Computed values

## amorphous Se₇₆In₁₄Sb₁₀
r²SCAN with HSE06's shift results
computed Tauc gap: 1.484 eV
refractive index at 1550 nm: 2.822

## amorphous Te₆₉S₂₅Sb₆
r²SCAN with HSE06's shift results
computed Tauc gap: 0.884 eV
refractive index at 1550 nm: 3.789

## amorphous Sb21Se79
r²SCAN with HSE06's shift results
computed Tauc gap: 1.425 eV
refractive index at 1550 nm: 2.864

## amorphous Sb21Se65Te14
r²SCAN with HSE06's shift results
computed Tauc gap: 1.252 eV
refractive index at 1550 nm: 3.119

## amorphous As38Te62
r²SCAN with HSE06's shift results
computed Tauc gap: 0.770 eV
refractive index at 1550 nm: 4.157

## amorphous Te₈₇As₁₃
r²SCAN with HSE06's shift results
computed Tauc gap: 0.731 eV

## amorphous Se₆₆Sb₂₇In₇
r²SCAN with HSE06's shift results
computed Tauc gap: 1.470 eV
refractive index at 1550 nm: 3.029

## amorphous Sb₄₈Te₃₁Ge₁₃Ga₈
r²SCAN with HSE06's shift results
remark: a learned potential made the glass; this method failed a lab check: Tauc gap, between like materials
computed Tauc gap: 0.394 eV

## amorphous Ge₄₇Te₄₀In₁₃
r²SCAN with HSE06's shift results
remark: a learned potential made the glass; this method failed a lab check: Tauc gap, between like materials
computed Tauc gap: 0.335 eV

## amorphous Ga26S74
r²SCAN with HSE06's shift results
computed Tauc gap: 2.475 eV

## amorphous Sb₅₃Te₂₇Se₂₀
r²SCAN with HSE06's shift results
remark: a learned potential made the glass; this method failed a lab check: Tauc gap, between like materials
computed Tauc gap: 0.565 eV

## amorphous Te₈₅Ge₁₅
r²SCAN with HSE06's shift results
remark: a learned potential made the glass; this method failed a lab check: Tauc gap, between like materials
computed Tauc gap: 0.645 eV

## amorphous Si₀.₉₄La₀.₀₆O₀.₈₃N₀.₇₆
r²SCAN+U with HSE06's shift results
remark: a learned potential made the glass
computed Tauc gap: 4.990 eV
refractive index at 633 nm: 1.796

## amorphous Si64Al18Mg11La7 oxynitride with 25% N
r²SCAN+U with HSE06's shift results
remark: a learned potential made the glass
computed Tauc gap: 5.320 eV
refractive index at 633 nm: 1.720

## amorphous SiO₂-La₂O₃ (molar ratio 96.4:3.6)
r²SCAN+U with HSE06's shift results
remark: a learned potential made the glass
computed Tauc gap: 6.775 eV
refractive index at 633 nm: 1.494

## amorphous Te₆₂Sb₂₈Ga₁₀
r²SCAN with HSE06's shift results
remark: a learned potential made the glass; this method failed a lab check: Tauc gap, between like materials
computed Tauc gap: 0.762 eV

## amorphous Ge7Se62Te31
r²SCAN with HSE06's shift results
computed Tauc gap: 1.153 eV
refractive index at 1550 nm: 3.065

## amorphous Al₀.₅₈B₀.₂₅La₀.₁₇O₀.₇₈N₀.₄₈
r²SCAN+U with HSE06's shift results
remark: a learned potential made the glass
computed Tauc gap: 4.327 eV
refractive index at 633 nm: 1.903

## amorphous Te₈₈In₁₂
r²SCAN with HSE06's shift results
computed Tauc gap: 0.754 eV

## amorphous Si₀.₈La₀.₂O₀.₅₅N₀.₉
r²SCAN+U with HSE06's shift results
remark: a learned potential made the glass
computed Tauc gap: 4.404 eV
refractive index at 633 nm: 1.957

## amorphous SiO₂-La₂O₃-B₂O₃-MgO (molar ratio 77.9:13.4:2.9:5.8)
r²SCAN+U with HSE06's shift results
remark: a learned potential made the glass
computed Tauc gap: 6.548 eV
refractive index at 633 nm: 1.638

## amorphous SiO₂-La₂O₃ (molar ratio 96.9:3.1)
r²SCAN+U with HSE06's shift results
remark: a learned potential made the glass
computed Tauc gap: 6.949 eV
refractive index at 633 nm: 1.476

## amorphous Si70B15La15 oxide
r²SCAN+U with HSE06's shift results
remark: a learned potential made the glass
computed Tauc gap: 6.778 eV
refractive index at 633 nm: 1.583

## amorphous Sb₅₃Te₃₀As₁₀S₇
r²SCAN with HSE06's shift results
remark: a learned potential made the glass; this method failed a lab check: Tauc gap, between like materials
computed Tauc gap: 0.472 eV

## amorphous SiO₂-La₂O₃ (molar ratio 75.8:24.2)
r²SCAN+U with HSE06's shift results
remark: a learned potential made the glass
computed Tauc gap: 6.249 eV
refractive index at 633 nm: 1.748

## amorphous SiO₂-La₂O₃ (molar ratio 93.6:6.4)
r²SCAN+U with HSE06's shift results
remark: a learned potential made the glass
computed Tauc gap: 6.780 eV
refractive index at 633 nm: 1.552

## amorphous Ge₃₃S₂₈Te₂₂Sb₁₇
r²SCAN with HSE06's shift results
remark: a learned potential made the glass; this method failed a lab check: Tauc gap, between like materials
computed Tauc gap: 0.653 eV

## amorphous Te₃₆Ge₃₄Sb₃₀
r²SCAN with HSE06's shift results
remark: a learned potential made the glass; this method failed a lab check: Tauc gap, between like materials
computed Tauc gap: 0.302 eV

## amorphous Ge₄₁Te₂₂As₂₁Se₁₆
r²SCAN with HSE06's shift results
remark: a learned potential made the glass; this method failed a lab check: Tauc gap, between like materials
computed Tauc gap: 0.631 eV

## amorphous SiO₂-Li₂O-La₂O₃-B₂O₃ (molar ratio 62.1:20:11.7:6.2)
r²SCAN+U with HSE06's shift results
remark: a learned potential made the glass
computed Tauc gap: 6.674 eV
refractive index at 633 nm: 1.638

## amorphous Sb₄₈Se₃₂In₂₀
r²SCAN with HSE06's shift results
remark: a learned potential made the glass; this method failed a lab check: Tauc gap, between like materials
computed Tauc gap: 0.288 eV

## amorphous Sb₂₀Se₈₀
r²SCAN with HSE06's shift results
computed Tauc gap: 1.486 eV
refractive index at 1550 nm: 2.878